bracewellite (CrO(OH)): theory against experiment

### Density
| source | value | notes |
|---|---|---|
| r2SCAN+rVV10 | 4.41 g/cm³ | calculated |
| r2SCAN+U | 4.32 g/cm³ | calculated |
| DFT-r2SCAN | 4.334 g/cm³ | calculated |
| r2SCAN+U+rVV10 | 4.37 g/cm³ | calculated |
| DFT-PBE | 4.253 g/cm³ | calculated |
| expt. | 4.47 g/cm³ | bracewellite, single crystal |
| expt. | 4.286 g/cm³ | bracewellite, calculated from X-ray cell |